When TiIrGe [Pnma] (r2SCAN structure, axes b < a < c) is calculated with PBEsol, the mean Fermi velocity is 2.24 ×10⁵ m/s.
When hexagonal close-packed Sr (r2SCAN structure) is calculated with HSE06, the mean Fermi velocity is 5.79 ×10⁵ m/s.
When Ca$_{5}$Ir [Pnma] (r2SCAN structure, axes c < a < b) is calculated with r²SCAN+SOC, the mean Fermi velocity is 3.45 ×10⁵ m/s.
When Hf$_{3}$Ge$_{2}$ [P4/mbm] (r2SCAN structure) is calculated with HSE06, the mean Fermi velocity is 4.74 ×10⁵ m/s.
When Ni$_{2}$NbAl [Fm$\bar{3}$m] (r2SCAN structure) is calculated with r²SCAN+SOC (remark: the lattice has imaginary phonons at 295 K in one or more functionals), the mean Fermi velocity is 3.87 ×10⁵ m/s.
When YTe$_{3}$ [Cmcm] (r2SCAN structure, axes a < c < b) is calculated with r²SCAN (remark: without dispersion, so weakly bound layers or chains may lie too far apart), the mean Fermi velocity is 15.3 ×10⁵ m/s.
When B2 ScRu [Pm-3m] (r2SCAN structure) is calculated with r²SCAN+SOC, the mean Fermi velocity is 7.52 ×10⁵ m/s.
We ran HSE06 on Mo$_{3}$S$_{4}$ [R$\bar{3}$] (r2SCAN structure) and found that its mean Fermi velocity is 2.57 ×10⁵ m/s.
When La$_{2}$PBr$_{2}$ [P$\bar{3}$m1] (r2SCAN structure) is calculated with LAK (remark: without dispersion, so weakly bound layers or chains may lie too far apart), the mean Fermi velocity is 5.54 ×10⁵ m/s.
We ran PBEsol on D0c Pt$_{3}$Al (r2SCAN structure) (remark: the lattice has imaginary phonons at 295 K in one or more functionals) and found that its mean Fermi velocity is 4.66 ×10⁵ m/s.
We ran r²SCAN+SOC on Zr$_{2}$TlC [P6$_{3}$/mmc] (r2SCAN structure) and found that its mean Fermi velocity is 6.31 ×10⁵ m/s.
When C15 Al$_{2}$Sc (r2SCAN structure) is calculated with r²SCAN, the mean Fermi velocity is 4.92 ×10⁵ m/s.
We ran HSE06 on Ir$_{6}$Sn$_{5}$B$_{2}$ [P$\bar{6}$2m] (r2SCAN structure) and found that its mean Fermi velocity is 7.10 ×10⁵ m/s.
When YAgSi [P$\bar{6}$2m] (r2SCAN structure) is calculated with PBEsol, the mean Fermi velocity is 3.49 ×10⁵ m/s.
We ran LAK on ScAg2 [I4/mmm] (r2SCAN structure) and found that its mean Fermi velocity is 6.60 ×10⁵ m/s.
When YPt$_{2}$In [P6$_{3}$/mmc] (r2SCAN structure) is calculated with r²SCAN, the mean Fermi velocity is 6.24 ×10⁵ m/s.
We ran r²SCAN on BaCu$_{8}$As$_{4}$ [I4/m] (r2SCAN structure) and found that its mean Fermi velocity is 5.01 ×10⁵ m/s.
We ran r²SCAN on BaGe [Cmcm] (r2SCAN structure, axes c < a < b) and found that its mean Fermi velocity is 4.94 ×10⁵ m/s.
When LiB [P6$_{3}$/mmc] (r2SCAN structure) is calculated with PBEsol (remark: the lattice has imaginary phonons at 295 K in one or more functionals), the mean Fermi velocity is 8.06 ×10⁵ m/s.
When LuZn$_{12}$ [I4/mmm] (r2SCAN structure) is calculated with LAK, the mean Fermi velocity is 11.3 ×10⁵ m/s.
When YGa$_{6}$ [P4/nbm] (r2SCAN structure) is calculated with HSE06, the mean Fermi velocity is 11.9 ×10⁵ m/s.
We ran HSE06 on LiPtAl$_{2}$ [Fm$\bar{3}$m] (r2SCAN structure) and found that its mean Fermi velocity is 12.3 ×10⁵ m/s.
When LaRu$_{2}$As$_{2}$ [I4/mmm] (r2SCAN structure) is calculated with r²SCAN+SOC, the mean Fermi velocity is 5.34 ×10⁵ m/s.
We ran LAK on BaNi$_{12}$B$_{6}$ [R$\bar{3}$m] (r2SCAN structure) and found that its mean Fermi velocity is 2.82 ×10⁵ m/s.